{"compound": "CdZnO2", "space_group": "P3m1, #156", "method": "MACE-MPA-0+D3(BJ) (machine-learned potential)", "formation energy [eV/atom]": -1.32}
{"compound": "CdZnS2", "space_group": "R3m, #160", "method": "DFT-PBEsol", "remark": "doubtful", "static dielectric constant": 9.7}
{"compound": "InTaO4", "space_group": "Cmmm, #65", "system": "-2% (100) biaxial strain", "method": "DFT-PBE", "static dielectric constant": 33.3}
{"compound": "cubic perovskite AgTaO3", "system": "+4.5% (001) biaxial strain", "method": "DFT-PBE", "hole mass (harmonic mean over directions) [m_e]": 1.614, "energy relative to the unstrained cell [meV/atom]": 63.20, "mean in-plane stress, positive in tension [GPa]": 16.48}